Pt2SnBi (space group P-6m2), (11-20) surface, 4.2 Å film / DFT (r2SCAN) / WF 4.16 eV
Pd4AuSn (space group C2/m), (110) surface, 10.7 Å film / DFT-PBEsol / WF 4.81 eV
Cu2YCaGe2 (space group P-3m1), (11-20) surface, 8.4-Å-thick slab / r²SCAN+SOC / WF 3.93 eV
Ga2Au2HfBa (space group P-6m2), (11-20) surface, 6.7-Å-thick slab / DFT-PBEsol / WF 3.70 eV
ZnIrMg, film, in (110) orientation,, ca. 9 Å thick, outermost magnesium exchanged for cadmium / DFT (r2SCAN) / WF 4.60 eV
NiNbZrP (space group P21/m), (010) surface, 8.9-Å-thick slab / r²SCAN+rVV10 / WF 3.87 eV
ZnCuSrGe2 (space group P4/nmm), (100) surface, 6.4-Å-thick slab / hybrid DFT (HSE06) / WF 3.89 eV
AgY2Mg (space group P4/mmm), (110) surface, 10.4-Å-thick slab / DFT-PBEsol / WF 3.61 eV
Zn2LaAs2, film, in (10-11) orientation,, ca. 10 Å thick, in the ordered crystal's own setting / HLE17 / WF 4.00 eV
AlCu4Y5 (space group P4/mmm), (101) surface, 10.1-Å-thick slab / hybrid DFT (HSE06) / WF 3.43 eV
VTiGe (space group Pnma), (001) surface, 16.0-Å-thick slab / DFT (r2SCAN) / WF 4.21 eV
Ag2Zr (space group I4/mmm), (100) surface, 7.0-Å-thick slab / DFT-PBEsol / WF 3.86 eV
Ga4Ni3Sr3 (space group R3m), (11-20) surface, 20.5-Å-thick slab / DFT (r2SCAN) / WF 2.94 eV
Zn4Pt2Ba (space group P42/mnm), (100) surface, 11.8-Å-thick slab / r²SCAN-L / WF 3.78 eV
NiLaSiN (space group P4/nmm), (100) surface, 9.5-Å-thick slab / DFT (LDA) / WF 3.24 eV
PdRhAs, film, in (10-10) orientation,, around 11 Å in thickness, indices relative to the ordered structure's axes, outermost Pd exchanged for Pt / SOGGA / WF 5.02 eV
Bi5Sn2Sr4 (space group P2/m), (100) surface, 16.0-Å-thick slab / DFT-PBEsol / WF 4.06 eV
ZnRhMg (space group I4/mmm), (001) surface, 6.8-Å-thick slab / DFT (LDA) / WF 3.56 eV
WSSe, Sb substituting for W (next to 4 S and 2 Se) in a sheet, 8.33% Sb / vdW-DF-cx / WF 5.32 eV
IrCr (space group P4/mmm), (110) surface, 13.1-Å-thick slab / DFT-PBEsol (remark: doubtful) / WF 5.01 eV
CrTa5 (space group C2/m), (100) surface, 9.7-Å-thick slab / mBEEF / WF 3.88 eV
MnN (space group I4/m), (110) surface, 15.8-Å-thick slab / OFR2 / WF 5.20 eV
Ca2O2Cl3 (space group C2/m), (010) surface, 4.0-Å-thick slab / DFT-PBEsol / WF 6.52 eV
MoWNb, film, in (110) orientation,, film thickness ca. 8 Å, Miller–Bravais indices {10-10} in the underlying hexagonal lattice / DFT (LDA) / WF 4.27 eV